Simulation summary

* LiB (space group P6$_{3}$/mmc): DFT (r2SCAN) B 2p orbital occupancy per atom 2.9, band center ε_2p − E$_{F}$ of occupied B states -3.90 eV
* CaPtIn$_{6}$ (space group P4/mmm): DFT (r2SCAN) Pt 5d orbital occupancy per atom 9.0, band center ε_5d − E$_{F}$ of occupied Pt states -3.66 eV, In 5s orbital occupancy per atom 1.1, band center ε_5s − E$_{F}$ of occupied In states -5.95 eV, In 5p orbital occupancy per atom 2.2, band center ε_5p − E$_{F}$ of occupied In states -3.29 eV
* Yb$_{3}$Ir$_{3}$Ga$_{8}$ (space group Immm): DFT (r2SCAN) Ga 4s orbital occupancy per atom 1.0, band center ε_4s − E$_{F}$ of occupied Ga states -7.02 eV, Ga 4p orbital occupancy per atom 2.1, band center ε_4p − E$_{F}$ of occupied Ga states -3.52 eV
* Y$_{6}$MgRh$_{2}$ (space group Immm): DFT (r2SCAN) Y 4d orbital occupancy per atom 2.0, band center ε_4d − E$_{F}$ of occupied Y states -1.46 eV, Rh 4d orbital occupancy per atom 8.5, band center ε_4d − E$_{F}$ of occupied Rh states -2.62 eV
* CaScAuSn (space group F$\bar{4}$3m): DFT (r2SCAN) Sn 5p orbital occupancy per atom 3.7, band center ε_5p − E$_{F}$ of occupied Sn states -2.45 eV
* C$_{4}$H$_{8}$Cl$_{3}$GaO (space group P2$_{1}$/m): r2SCAN+rVV10 C 2p orbital occupancy per atom 3.0, occupied C 2p band center relative to the valence band maximum -3.44 eV, O 2p orbital occupancy per atom 4.3, occupied O 2p band center relative to the valence band maximum -3.87 eV, Cl 3p orbital occupancy per atom 5.4, occupied Cl 3p band center relative to the valence band maximum -0.97 eV
* Ti$_{4}$NiInN$_{2}$ (space group P$\bar{6}$m2): DFT (r2SCAN) In 5p orbital occupancy per atom 2.3, band center ε_5p − E$_{F}$ of occupied In states -3.33 eV, N 2p orbital occupancy per atom 4.1, band center ε_2p − E$_{F}$ of occupied N states -5.49 eV
* W$_{4}$Al$_{17}$ (space group C2/c): DFT (r2SCAN) W 5d orbital occupancy per atom 5.5, band center ε_5d − E$_{F}$ of occupied W states -2.22 eV, Al 3p orbital occupancy per atom 2.1, band center ε_3p − E$_{F}$ of occupied Al states -4.33 eV
* Ca$_{2}$Cu$_{3}$AuGa$_{4}$ (space group P$\bar{4}$m2): DFT (r2SCAN) Cu 3d orbital occupancy per atom 9.7, band center ε_3d − E$_{F}$ of occupied Cu states -3.30 eV, Au 5d orbital occupancy per atom 9.6, band center ε_5d − E$_{F}$ of occupied Au states -5.29 eV, Ga 4s orbital occupancy per atom 1.4, band center ε_4s − E$_{F}$ of occupied Ga states -6.38 eV
* Zr$_{2}$Mo$_{4}$C$_{3}$As$_{3}$ (space group C2/c): DFT (r2SCAN) Zr 4d orbital occupancy per atom 3.0, Mo 4d orbital occupancy per atom 5.1, band center ε_4d − E$_{F}$ of occupied Mo states -3.50 eV, C 2p orbital occupancy per atom 3.2, band center ε_2p − E$_{F}$ of occupied C states -4.74 eV, As 4s orbital occupancy per atom 1.5
* Mn(N2H4)(SO4) (space group Pccn): DFT (r2SCAN) Mn 3d orbital occupancy per atom 5.2, occupied Mn 3d band center relative to the valence band maximum -2.03 eV, N 2p orbital occupancy per atom 3.9, occupied N 2p band center relative to the valence band maximum -6.80 eV, H 1s orbital occupancy per atom 0.4, occupied H 1s band center relative to the valence band maximum -8.13 eV
* Ta$_{4}$CuGe (space group I422): DFT (r2SCAN) Ge 4p orbital occupancy per atom 3.1, band center ε_4p − E$_{F}$ of occupied Ge states -4.26 eV